formula	symmetry	measured	functional	result
CuNa<sub>2</sub>RbO<sub>2</sub>	Pnnm	-	MACE-MPA-0 (machine-learned potential)	isotropic shear modulus μ (Hill approximation) 16.47 GPa; E<sub>VRH</sub> 42.77 GPa; Voigt-Reuss-Hill Poisson ratio ν<sub>VRH</sub> 0.299; speed of sound (longitudinal, polycrystalline) 4.127 km s⁻¹; polycrystalline transverse sound velocity 2.211 km s⁻¹; elastic Debye temperature θ<sub>D</sub> 277.2 K
B20 NiSi	P213	NiSi (Pnma): Young's modulus 132 GPa (average for polycrystalline thin film)	PET-OMAD-S (machine-learned potential)	isotropic shear modulus μ (Hill approximation) 40.57 GPa; E<sub>VRH</sub> 113.3 GPa; elastic modulus C<sub>11</sub> 223.5 GPa; elastic modulus C<sub>12</sub> 161.5 GPa; elastic modulus C<sub>44</sub> 48.55 GPa; Voigt-Reuss-Hill Poisson ratio ν<sub>VRH</sub> 0.396
Sc7AlN8	I4/mmm	-	SevenNet-l3i5+D3(BJ) (machine-learned potential)	isotropic shear modulus μ (Hill approximation) 146.4 GPa; E<sub>VRH</sub> 357.8 GPa; elastic modulus C<sub>11</sub> 401.7 GPa; elastic modulus C<sub>12</sub> 120.8 GPa; elastic modulus C<sub>13</sub> 121.7 GPa; elastic modulus C<sub>33</sub> 399.4 GPa
Hg<sub>2</sub>CdZnSeTe<sub>3</sub>	Pmm2	-	N12	isotropic shear modulus μ (Hill approximation) 16.31 GPa; E<sub>VRH</sub> 43.22 GPa; maximum zone-centre vibrational frequency of the computational cell 173.7 cm-1; mixing energy relative to Cd<sub>2</sub>Hg<sub>2</sub>SeTe<sub>3</sub> and Zn<sub>2</sub>Hg<sub>2</sub>SeTe<sub>3</sub> in the Pmm2 structure 7.349 meV/atom; Voigt-Reuss-Hill Poisson ratio ν<sub>VRH</sub> 0.325; speed of sound (longitudinal, polycrystalline) 3.037 km s⁻¹